First-principles data

the reaction NH* + O* → OH* + N* on Al/Sc-terminated Al3Sc(111) | harmonic transition-state theory on optB88-vdW//rev-vdW-DF2 (remark: the same calculation in rev-vdW-DF2 missed its lab check on barriers) | log₁₀(k1/s⁻¹), forward step, per site with θ = 1 for each adsorbed reactant, T = 200 °C -4.1 | log₁₀(k1/s⁻¹), forward step, per site with θ = 1 for each adsorbed reactant, T = 300 °C -1.1 | log₁₀(k1/s⁻¹), forward step, per site with θ = 1 for each adsorbed reactant, T = 400 °C 1.0 | log10 of the reverse rate constant in s⁻¹ at 300 °C, per site at unit coverages 12.0
hydroxylated rutile SnO2(110), with 4.7 terminal OH and 4.7 bridging OH per nm², after adsorbing 1.6 HF per nm², 1.29 nm² cell | r2SCAN+rVV10 (remark: sensitive to the slab's thickness) | mean atoms-in-molecules (AIM) charge by Bader partitioning for added H with O coordination number 1 0.61 e | d_H-O (avg.), added H bound to 1 O 0.966 Å
atomic N adsorbed on α-cristobalite SiO2(101) with 4.9 F per nm², coverage 0.61 per nm², reacted: NO (with O from the surface, on Si) | rev-vdW-DF2//r2SCAN+rVV10 (remark: not checked against measurements; other products may be lower) | energy of reactive adsorption from the gas phase, negative for exothermic adsorption -1.08 eV
OH-terminated amorphous Al2O3 (7.2 OH nm⁻²), reaction O-H* + AlMe3 → O-AlMe2* + CH4 (AlMe3 = trimethylaluminium) at a full inhibitor layer of bis(dimethylamino)dimethylsilane (bound by SiMe2(NMe2)2 + H* → SiC4H12N* + C2H7N; 1.8 per nm²), 1.11 nm² cell, gas at 10 Pa | transition-state theory on optB88-vdW//r2SCAN+rVV10 (remark: not checked against measurements; one patch of a glass that a learned potential made; the slab has a lower form; with estimated vibrations) | log10 of the net rate per site in s⁻¹ at 150 °C, ignoring competing reactions 0.1 | log10 of the net rate per site in s⁻¹ at 250 °C, ignoring competing reactions 2.5 | log10 of the net rate per site in s⁻¹ at 350 °C, ignoring competing reactions 2.3
reaction HCl* + O* → OH* + Cl* on Al-terminated Al3Ta(110) | optB88-vdW//rev-vdW-DF2 (remark: the same calculation in rev-vdW-DF2 missed its lab check; no saddle, as the path falls straight to the products; the top lies below the separated reactants or products) | Ea along the proposed path (from separately adsorbed reactants) -0.19 eV
one Rh atom on suspended single-layer 1T-PtSe2 with a closest-spaced pair of V_Se, one per face | HSE06+rVV10 on r2SCAN+rVV10 geometries (remark: the same calculation in r2SCAN+rVV10 missed its lab check) | transition-state energy for penetration relative to the free atom -3.13 eV | energy at the top of the pass-through path measured from the adatom state on the pristine monolayer -0.65 eV
InGaZnO4 in the amorphous state, Ga atom (bonded to 4 O; 3.43 Å from the defect) at an O vacancy (charge +2; the missing O was bonded to 3 In and 1 Ga; nearest metals Ga at 2.1 Å, In at 2.3 Å, In at 2.4 Å, In at 2.5 Å and Zn at 3.1 Å) | LAK on r2SCAN geometries (remark: such values missed their lab check; a learned potential made the glass; includes a lasting rearrangement of the glass) | nuclear quadrupole coupling constant C_Q of ⁷¹Ga 24.3 MHz
orthorhombic CaSi (space group Cmcm), 0.2 at.% excess Si | PBEsol + dilute-defect thermodynamics (remark: the same calculation in r2SCAN missed its lab check on diffusion in compounds) | apparent activation energy of b-axis diffusion at 300 °C, Ca vacancy mechanism, formation plus migration 1.84 eV
amorphous mixed oxide of indium, gallium and zinc in the atomic proportions 1:3:2, Zn atom (neighbours O at 1.89, 1.97 and 2.01 Å; nearest metal In at 2.77 Å; 4.78 Å from the defect) with the most spin in its sphere at an O vacancy holding one H (charge 0; as H on metal; the missing O was bonded to 1 In, 1 Ga and 2 Zn; nearest metals Ga at 1.6 Å, Zn at 1.9 Å, In at 2.6 Å, Zn at 2.6 Å and Zn at 3.6 Å) | HSE06 on r2SCAN geometries (remark: a learned potential made the glass; it may ionize in a larger cell; this form is never the stable one in HSE06) | atomic s spin population ρs in the PAW sphere 0.085 electrons | p-orbital spin population in the atom's PAW sphere 0.063 electrons | d component of the site-projected spin magnetisation (PAW sphere) 0.003 electrons
ZnO:In (P6_3mc, N_In = 5.9×10²⁰ cm⁻³, substitutional on 1.39% of the Zn sublattice), periodic array of neutral dopants, at the undoped r2SCAN lattice, no spin-orbit coupling | r2SCAN meta-GGA (remark: the same calculation in HSE06 missed its lab check) | absorption-edge blueshift of the pristine host in the rigid-band approximation (RBA) at equivalent electron doping 0.956 eV | optical effective mass of the undoped host in the rigid-band approximation at the same electron concentration 0.395 m0 | bare plasma energy for the same number of electrons in the rigid bands of the undoped host 1.43 eV
orthorhombic CaIrSn2 (space group Cmcm), r2SCAN structure, axes a < c < b | r2SCAN + Boltzmann transport with a constant mean free path (remark: this method missed its lab check) | low-field Hall coefficient R0 for H ∥ a at T = 295 K 0.288 ×10⁻¹⁰ m³/C | ordinary RH (B ∥ b, B → 0, 295 K) 8.33 ×10⁻¹⁰ m³/C | normal Hall coefficient at 295 K in a weak magnetic field parallel to c (negative for n-type conduction) 2.74 ×10⁻¹⁰ m³/C | ordinary ⟨RH⟩ (295 K, B → 0, orientation average) 3.79 ×10⁻¹⁰ m³/C
clean Si(001)-(2×1) surface, band of the antisymmetric Ge-H stretch of GeH2 bonded to Ge and Si (one mode per cell) at the reacting site after the step Ge2H6(g) → Ge2H5* + H* (at neighbouring atoms of two dimers in one row (bare Si and bare Si)), 2.4 nm² cell | rev-vdW-DF2 (remark: not checked against measurements; the product may have lower forms) | out-of-plane IR intensity per cell 6.0 km/mol
clean molybdenum (110) surface, inhibitor layer of 2,2,6,6-tetramethyl-3,5-heptanedione (enol) (bound by Hthd → C11H19O2* + ½ H2), 1.54 nm² cell | RPBE//r2SCAN+rVV10 (remark: r2SCAN+rVV10 missed its lab check on layers' densities and losses) | saturation coverage θ_sat (filled until no sites remain or further molecules gain over 2.0 eV less than the first) 1.3 molecules per nm²
tetragonal Al3Zr (space group I4/mmm), Si_Zr defect, D023 structure | r2SCAN meta-GGA (remark: not checked against measurements) | formation energy relative to the most stable Si site in the extreme Al-rich limit, where a native defect has zero formation energy 0.23 eV | formation energy relative to the most stable Si site in the extreme Zr-rich limit, where a native defect has zero formation energy 3.97 eV | formation energy above that of the most favorable Si site, for chemical potentials at the middle of their allowed range 2.10 eV
bixbyite In2O3 (space group Ia-3), Ti on In's site next to a vacancy of In, charge -1, spin 1/2, on the In site with 6 O at a mean 2.18 Å and the In site with 6 O at a mean 2.19 Å, about C1 symmetry, nucleus: O with 3 In at 2.11 to 2.12 Å, 3.04 Å from the atom with the most spin | r2SCAN on HSE06 geometries (remark: this charge is never the stable one) | ¹⁷O quadrupolar coupling constant CQ 2.34 MHz | N↑ − N↓ in the atom's Voronoi cell 0.082 electrons
CsCl-type NiAl(110) / 3.4 C atoms nm⁻² / CsCl-type NiAl(110), listed from the bottom up, close-packed rows parallel | LAK + Landauer transport (remark: the same calculation in r2SCAN missed its lab check on sharp joins of pure metals; an idealized interface) | area-normalized resistance 0.336 fΩ m² | mean electron reflection probability 25.6 % | Landauer conductance per unit area 0.7621 ×10¹⁵ S/m²